{"formula": "moly disilicide", "sg": "I4/mmm, no. 139", "case": "antisite disorder, long-range order parameter S = 0.90, with 1 fully ordered and 0 fully disordered", "xc": "DFT (PBEsol)", "shortest distance from Mo to the nearest Mo [Å]": 2.44, "shortest distance from Mo to the nearest Si [Å]": 2.37, "shortest distance from Si to the nearest Si [Å]": 2.34}